Compound & Symmetry & System & Functional & Remark & Result \\
\hline
HfZrN2 & C2 & - & SevenNet-0 (machine-learned potential) & - & ΔH$_f$ -1.75 eV per atom \\
Th$_3$In$_5$ & Cmcm & - & r2SCAN meta-GGA & - & DOS near E$_F$ (about ±0.4 eV) 0.477 states/eV per atom \\
Ga3SbAs2 & P3m1 & - & DFT (PBE) & - & average volume per atom 25.9 Å^3/atom \\
Bi3SbTe6 & - & sheet, +1.5% biaxial strain in its plane & r2SCAN meta-GGA & - & conduction band minimum below the vacuum level 4.45 eV \\
TiTa$_5$Al$_2$C$_4$ & P3m1 & -1.6% strain applied along the [11$\bar{2}$0] axis & DFT-LDA & - & DOS near E$_F$ (about ±0.4 eV) 0.277 states/eV per atom; strain energy per atom 4.309 meV atom⁻¹; tension-positive uniaxial stress -6.643 GPa \\
TiSi & Cmmm & +3% biaxial strain in the (001) plane & PET-OMAD-S (machine-learned potential) & - & lowest ω$_{opt}$(Γ) (< 0 if imaginary) 182.1 cm^-1 \\
LaZn$_3$Si$_2$ & P6/mmm & relaxed from P6/mmm & DFT (PBE) & - & ΔH$_f$ -0.18 eV per atom \\
In (indium) & R$\bar{3}$m & - & DFT-LDA & doubtful & DOS near E$_F$ (about ±0.4 eV) 0.410 states/eV per atom; product of resistivity and electron mean free path along the c direction 6.389 10⁻¹⁶ Ω m² \\